Compound & System & Functional & Remark & Film energy relative to the wurtzite-type film [meV per formula unit] \\
\hline
silicon-doped, cation-deficient AlN, hexagonal BN-like polymorph with planarity enforced, 6.25% dopant and 2.08% compensating vacancies on cation sites & Al$_{44}$Si$_3$N$_{48}$ SQS supercell, one configuration, coherent with wurtzite (0001) at +3% biaxial strain & LDA & not checked against measurements & 174.5 \\
layered hexagonal (held flat) GaN with In on 16.7% of the cation sites & clamped to the wurtzite phase's (0001) plane at -1% biaxial strain, one quasi-random Ga40In8N48 cell & r2SCAN+rVV10 & not checked against measurements & 601.8 \\